First-principles data

r2SCAN meta-GGA run on amorphous InGaZnO4 with a low mass density of 5.24 g cm⁻³, O atom (bonded to 1 In, 1 Ga and 1 Zn; 3.86 Å from the defect) at interstitial H (charge +1; as a hydroxyl; nearest metals Ga at 2.5 Å, Ga at 2.6 Å, Zn at 2.6 Å, In at 2.7 Å and Ga at 2.9 Å) (remark: not checked against measurements; a learned potential made the glass; without the cell's charged background, about 0.2 eV higher per unit of positive charge; with the core hole its sign may differ) finished: initial-state O 1s binding-energy shift (relative to its element's mean in the defect-free film) = 0.29 eV, initial-state O 1s binding-energy shift (relative to the same atom without the defect) = 0.29 eV
RPBE//rev-vdW-DF2 run on adlayer of atomic Si on Si-terminated MnP-type RhSi(011) (axes b < a < c), supercell area of 1.58 nm² (remark: not checked against measurements) finished: mean formation energy per adsorbate (0.6 per nm², against SiH4(g) and H2(g)) = -0.36 eV, mean formation energy per adsorbate (2.5 per nm², against SiH4(g) and H2(g)) = -0.29 eV, mean formation energy per adsorbate (7.6 per nm², against SiH4(g) and H2(g)) = -0.10 eV, mean formation energy per adsorbate (10.1 per nm², against SiH4(g) and H2(g)) = -0.09 eV, mean formation energy per adsorbate (12.6 per nm², against SiH4(g) and H2(g)) = -0.08 eV, mean formation energy per adsorbate (15.2 per nm², against SiH4(g) and H2(g)) = -0.04 eV
r2SCAN ΔSCF on r2SCAN+rVV10 geometries run on hydroxylated α-Al2O3(0001), with 15.3 bridging OH per nm², I atom (in HfI3; bonded to Hf; accepting 2 H bonds from O; one of 3 alike) of the adsorbed product of the step O-H* + HfI4 → O-HfI3* + HI, coverage 0.73 per nm² (remark: not checked against measurements; the product may have lower forms) finished: core-level I 3d5/2 binding-energy shift (relative to I bonded to Hf in gaseous HfI4) = -3.06 eV, initial-state part of the I 3d5/2 shift (relative to I bonded to Hf in gaseous HfI4) = -2.35 eV, final-state (screening) part of the I 3d5/2 shift (relative to I bonded to Hf in gaseous HfI4) = -0.71 eV
r2SCAN+rVV10 run on a-C:H (36 at.% H, C96H54), reaction C=C + H2O → C(OH)-CH of one molecule with one C=C bond, at one 1.35 Å bond picked for a low transition state, with the attacked C bonded to 3 C, and the double bond's other C to 3 C at angles of 109° and 115° to the bond (remark: this method missed its lab check on reaction energies; the glass is a bond-switching model) finished: reaction energy (from the free gas and the empty glass, negative if favourable) = 0.11 eV
rev-vdW-DF2 run on transition state for inward diffusion of B at Al3Sc(111) with mixed Al/Sc termination, θ_B = 1.1 atoms/nm², between the lowest energy minima in the depth ranges 0–2.15 Å and 2.15–4.3 Å finished: vibrational frequency of B in the fixed host (lower of two modes across the path) = 500 cm⁻¹, vibrational frequency of B in the fixed host (higher of two modes across the path) = 793 cm⁻¹
transition-state theory on rev-vdW-DF2//r2SCAN+rVV10 run on amorphous SiO2 with 4.1 OH/nm², reaction O-[C4H12NSi]* + HfCp(OMe)3 → O-Hf(C5H5)(OMe)2* + [C4H12NSi]OMe (HfCp(OMe)3 = (cyclopentadienyl)trimethoxohafnium) at a full inhibitor layer of bis(dimethylamino)dimethylsilane (bound by SiMe2(NMe2)2 + H* → SiC4H12N* + C2H7N; 2.1 per nm²), 1.45 nm² slab cell, gas phase at 10 Pa (remark: not checked against measurements; an unconfirmed saddle; one patch of a glass that a learned potential made; the separated products may be too high; the slab has a lower form; with estimated vibrations) finished: log10 of the net rate per site in s⁻¹, ignoring competing reactions (150 °C) = -20.0, log10 of the net rate per site in s⁻¹, ignoring competing reactions (250 °C) = -17.3, log10 of the net rate per site in s⁻¹, ignoring competing reactions (350 °C) = -15.5
rev-vdW-DF2 run on monolayer WSe2 capped with one MoSSe layer (S-Mo-Se, Se facing up) in AbA BaB stacking order, anion positions in capital letters, lowest plane first, strained to remove the lattice mismatch (remark: not checked against measurements) finished: calculated band gap = 0.67 eV
transition-state theory on RPBE with r2SCAN+rVV10's prefactor run on single Rh atom adsorbed on Cu(110) (remark: the same calculation in r2SCAN+rVV10 missed its lab check on barriers) finished: rate per path of hopping in the easiest direction (25 °C) = 900000 s⁻¹, rate per path of hopping in the easiest direction (100 °C) = 1.8e+07 s⁻¹, rate per path of hopping in the easiest direction (250 °C) = 5.2e+08 s⁻¹, rate per path of hopping in the easiest direction (400 °C) = 3.4e+09 s⁻¹
HSE06 on r2SCAN+rVV10 geometries run on Ca/Ti co-substituted wurtzite GaN with cation-site fractions of 12.5% Ca and 12.5% Ti, fully relaxed, one Ga36Ca6Ti6N48 SQS, lowest unconstrained polarization switching pathway found for 48 f.u. finished: calculated band gap (at the transition state) = 2.74 eV
ωB97M-V/C-PCM//B3LYP-D4 run on the aqueous cleavage of the Si-O bond of SiF3-OSiH3 (a cluster model of SiO2) by water (helped by ethylenediamine), 3 further explicit waters, etchant at 1 mol/L, a second alternative to the lowest path found, associative path (remark: this method missed its lab check; rough, as a constrained structure stands in for a saddle) finished: Gibbs energy barrier at 25 °C (largest rise from the reactants or any minimum reached first) = 64.7 kJ/mol
HSE06-D3//r2SCAN+rVV10 run on NbCl5 adsorbed on Si(100)-(2×1), with one H on each dimer atom, coverage 0.85 per nm², intact (remark: not checked against measurements) finished: adsorption energy (negative if bound) = -0.96 eV
r2SCAN with a full core hole run on amorphous Ga2O3, O atom (neighbours Ga at 1.86 Å (which has 4 O), Ga at 1.90 Å (4 O), Ga at 1.94 Å (5 O)), pristine structure from quench run 4, 1 eV line broadening, absolute energy scale set by the measured peak of ZnO (remark: not checked against measurements; a learned potential made the glass) finished: peak cross-section of the O K-edge absorption (1st of 2 peaks) = 1.72 Mb, peak cross-section of the O K-edge absorption (2nd of 2 peaks) = 0.98 Mb